Computed values

At the DFT (r2SCAN) level, orthorhombic K₂LiCuO₂ [Fmmm] shows a density of 2.54 g/cm³, an energy above competing phases of 50 meV/atom and a cohesive energy of 3.46 eV/atom.
At the DFT (r2SCAN) level, trigonal Cu₃FeF₆ [P3̄1m] shows a density of 4.63 g/cm³ and a cohesive energy of 3.88 eV/atom.
According to r2SCAN+U, tetragonal Sr₂MnO₃Cl [P4/nmm] has a density of 4.72 g/cm³, an energy above competing phases of 3 meV/atom and a states at Fermi level of 0.12 per eV per atom.
At the r2SCAN+rVV10 level, tetragonal Cu₂TcOCl₄ [P4/m] shows a density of 3.42 g/cm³, an energy above competing phases of 140 meV/atom, a cohesive energy of 3.70 eV/atom and a states at Fermi level of 0.33 per eV per atom.
At the r2SCAN+rVV10 level, trigonal Rb₃Y₃Te₂S₄ [P3̄m1] shows a density of 4.19 g/cm³, an energy above competing phases of 36 meV/atom and a cohesive energy of 4.71 eV/atom.
At the r2SCAN+rVV10 level, orthorhombic ordered W₀.₅Mo₀.₅Te₂ [Pmn2₁] shows a density of 8.35 g/cm³, an energy above competing phases of 7 meV/atom, a cohesive energy of 4.27 eV/atom and a states at Fermi level of 0.17 per eV per atom.
According to DFT (PBE), HoRu2Ge2 [I4/mmm] has a density of 9.54 g/cm³, an energy above competing phases of -56 meV/atom and a states at Fermi level of 0.54 per eV per atom.
According to DFT (r2SCAN), triclinic Li₅Cr₂H₁₃ [P1] has a density of 1.48 g/cm³, an energy above competing phases of 79 meV/atom and a cohesive energy of 2.46 eV/atom.